Calculated properties

Q: What does HSE12s give for monoclinic Ca6Mg3Cu10Au2Ga9 in C2, monoclinic (middle one of the dopant pairs)?
A: The electronic density of states near the Fermi level (within about 0.4 eV) is 0.382 states/eV per atom.

Q: What does DFT-PBEsol give for a neutral B interstitial in Ag9Cu in Pmmm (40-atom cell)?
A: The electronic density of states near the Fermi level (within about 0.4 eV) is 0.268 states/eV per atom.

Task: estimate the r2SCAN+SOC result for a neutral Nb monovacancy (V_Nb) (site 1 of 3) in rhombohedral Nb7Rh in R-3m, rhombohedral (calculated in a cell of 32 atoms).
Answer: electronic density of states near the Fermi level (within about 0.4 eV) 0.932 states/eV per atom

Task: estimate the DFT (LDA) result for the (010) facet of monoclinic CaP4 in P21/c, monoclinic (5.2 Å thick film).
Answer: CBM depth below vacuum 4.63 eV

Task: estimate the DFT-HSE06 result for monoclinic ordered AgAlSe1.5Te0.5 in C2, monoclinic.
Answer: theoretical maximum gap around the Fermi energy 2.180 eV and theoretical electronic gap between occupied and empty levels 2.180 eV

Q: What does DFT-r2SCAN give for Zn-site Al (Al_Zn) (site 2 of 2) in hexagonal La4Zn3Si5 in P-6m2, hexagonal (sublattice concentration 1/9)?
A: The unit-cell parameter a is 4.192 angstrom, the c-axis lattice parameter is 17.59 angstrom, the average distance from the dopant site to its 3 nearest neighbors is 2.450 angstrom and the relative change in volume per atom is 0.213 %.

Q: What does DFT-r2SCAN give for Y-site La (La_Y) in tetragonal CaYPd5Si2 in P4/mmm, tetragonal (sublattice concentration 1/4)?
A: The unit-cell parameter a is 4.195 angstrom, the c-axis lattice parameter is 8.834 angstrom, the average distance from the dopant site to its 16 nearest neighbors is 3.198 angstrom and the relative change in volume per atom is 1.115 %.

Q: What does PET-MAD-S 1.6 (machine-learned potential) give for orthorhombic BaMgCdPAs in Cmc21, orthorhombic?
A: The G_VRH is 16.09 GPa, the Young's modulus (Voigt–Reuss–Hill average) is 43.58 GPa, the max. Γ phonon freq. (computed cell) is 276.2 cm⁻¹, the Hill-averaged Poisson ratio is 0.354, the longitudinal wave velocity of the polycrystalline aggregate is 3.779 km s⁻¹ and the polycrystalline transverse sound velocity is 1.795 km s⁻¹.

Q: What does DFT-HSE06 give for a 2D sheet of 2H-tungsten(IV) telluride (3-layer stack)?
A: The CBM depth below vacuum is 3.56 eV.

Q: What does HSEsol+SOC give for the (100) facet of orthorhombic Ni3Cu2Ga in Cmmm, orthorhombic (5.5 Å thick film) (remark: doubtful)?
A: The electronic density of states near the Fermi level (within about 0.2 eV) is 0.366 states/eV per atom.

Q: What does LAK give for the (10-10) facet of β-sodium azide (6.3 Å thick film)?
A: The valence band maximum below the vacuum level is 5.40 eV.

Q: What does DFT-HSE06 give for Sn-site Co (Co_Sn) in NiAs-type IrSn (with 16.7% cobalt)?
A: The electronic density of states near the Fermi level (within about 0.4 eV) is 0.291 states/eV per atom, the near-E_F spin polarization is -4.21 %, the total magnetic moment per cell is 2.887 Bohr magnetons and the maximum local spin moment is 2.656 Bohr magnetons.